## KNa2PO4 [I-42m]
DFT (PBEsol) results
conduction-band effective mass: 0.48 m₀